Within DFT-HSE06, V_Si near the interface of SiO2 on the polar faces of 4H-SiC, model 3 (5.8 Å inside 4H-SiC from interface 1, where its Si face (0001) meets SiO2, site bonded to 4 C) (remark: one site in one model; one charge is only metastable; this method missed its lab check) is found to have a -3/-4 CTL referenced to the 4H-SiC VBM of 3.48 eV, a (-3/-4) level below E_C of 4H-SiC of -0.34 eV, a (-3/-4) charge transition level above the a-SiO2 VBM of 5.92 eV and an E_C − E_t (-3/-4, a-SiO2) of 1.55 eV.